* rock-salt ScC [Fm-3m]: GGA-PBE volume per atom 13 Å³ per atom
* As1 Cs1 S2 [Cc]: r²SCAN volume per atom 35 Å³ per atom
* Ag1 Fe3 O6 [P6<sub>3</sub>/mcm]: r²SCAN+U volume per atom 13 Å³ per atom
* Mo3 Sb1 Se3 Tl3 [P6<sub>3</sub>/m]: r²SCAN volume per atom 27 Å³ per atom